Computed values

formula; case; functional; remark; result
antifluorite Rh2P; Fuchs–Sondheimer p = 0, no grain-boundary scattering, averaged over orientations; r²SCAN + a Boltzmann size-effect model; "not checked against measurements; its bulk resistivity comes from a calculation that missed its lab check"; "thin-film resistivity at 295 K (5 nm thick) 11.9 μΩ cm; thin-film resistivity at 295 K (10 nm thick) 8.21 μΩ cm; thin-film resistivity at 295 K (20 nm thick) 6.10 μΩ cm; thin-film resistivity at 295 K (50 nm thick) 4.72 μΩ cm"
Ta at the Σ9 (221)[1-10] symmetric tilt grain boundary in bcc Mo; one solute atom per 0.89 nm²; r²SCAN; not checked against measurements; free-surface segregation energy from a substitutional site in bulk Mo (negative if bound) (solute left where the cleavage finds it) 0.03 eV
gaseous CH2Cl⁻; singlet, anion of: chloromethyl radical; ωB97X-D3(BJ); -; "Hirshfeld charge on the C atom -0.53 e; Hirshfeld charge on each H atom -0.05 e; Hirshfeld charge on the Cl atom -0.38 e"
La,F-codoped polar orthorhombic Hf0.5Zr0.5O2 (Pca2₁) with La on 6.25% of cation sites and F on 3.12% of anion sites; zero stress, single Hf15Zr15La2O62F2 SQS, homogeneous polarization switching via Pbcm, O ions crossing the cation planes; r²SCAN; not checked against measurements; "switching barrier 158.6 meV per formula unit; energy of the reversed state relative to the start, with the dopants left in place 7.4 meV per formula unit; spontaneous polarization (half the charge switched along c) 67.9 μC/cm²"
gaseous Mg(OMe)⁻; singlet, anion of: methoxomagnesium; ωB97X-D3(BJ); -; "Hirshfeld charge on the Mg atom -0.45 e; Hirshfeld charge on the methoxo ligand -0.56 e"
an adlayer of atomic Cl on Ni-terminated δ-Ni2Si(100) (axes b < a < c); 1.05 nm² cell; rev-vdW-DF2; -; "work function (1.0 per nm²) 5.23 eV; mean Bader charge per adsorbate (1.0 per nm²) -0.48 e; work function (1.9 per nm²) 5.47 eV; mean Bader charge per adsorbate (1.9 per nm²) -0.48 e; work function (3.8 per nm²) 5.83 eV; mean Bader charge per adsorbate (3.8 per nm²) -0.45 e"
gaseous Si(NEt2)(OMe)2⁻; singlet, anion of: (diethylamido)dimethoxosilicon; ωB97X-D3(BJ); -; zero-point energy 6.071 eV
K + Nb system (two neutral atoms in free space); pair potential normalized to the Coulomb repulsion of the bare nuclei, lowest electronic state obtained; scalar-relativistic r²SCAN; not checked against measurements; "screening function (1.2 Å apart) 0.00613; screening function (1.3 Å apart) 0.00448; screening function (1.4 Å apart) 0.00327; screening function (1.5 Å apart) 0.00237; screening function (1.6 Å apart) 0.00169; screening function (1.8 Å apart) 0.000848"
F/NH-terminated β-Si3N4(0001) surface (6.0 F and 6.0 NH per nm²) after replacement of 0.7 N atoms per nm² with 3 F each; removal of one surface atom as SiF4(g), 1.50 nm² slab cell; r²SCAN+rVV10; "not checked against measurements; a rebuilt layer, which a real surface needn't reach; an upper bound"; removal energy (at the easiest site found, with any ligands taken from the surface) 4.29 eV
fluorosilicate glass (SiOF) with 7% F (modelled as Si36F8O68); one Ar atom; rev-vdW-DF2 on r²SCAN+rVV10 geometries; "not checked against measurements; the glass is a bond-switching model"; "barrier to permeation (highest point of the easiest path through the glass, relative to the free gas, median over 5 cells) 0.74 eV; barrier to diffusion (highest point of the easiest path through the glass, relative to the lowest site, median over 5 cells) 0.96 eV"
C2H2 on Al/Rh-terminated RhAl(110); -; RPBE//rev-vdW-DF2; the same calculation in rev-vdW-DF2 missed its lab check; "adsorption energy (negative if bound) -1.70 eV; formation energy (against CH4(g) and H2(g)) 2.83 eV"
low-density a-InGaZnO4 (ρ = 4.75 g/cm³); "Ga atom (neighbours O at 1.79, 1.83 and 1.85 Å; nearest metal Ga at 2.90 Å; 1.86 Å from the defect) at an O vacancy (charge +1; the missing O was bonded to 2 Ga and 1 Zn; nearest metals Ga at 1.7 Å, Ga at 1.9 Å, Zn at 2.3 Å, Ga at 3.6 Å and In at 3.8 Å)"; LAK on r²SCAN geometries; "not checked against measurements; a learned potential made the glass; the isotropic part lacks core polarization; this form is never the stable one in HSE06"; "isotropic ⁶⁹Ga hyperfine coupling 618 MHz; principal ⁶⁹Ga hyperfine value (smallest in size) 573 MHz; principal ⁶⁹Ga hyperfine value (middle in size) 575 MHz; principal ⁶⁹Ga hyperfine value (largest in size) 704 MHz"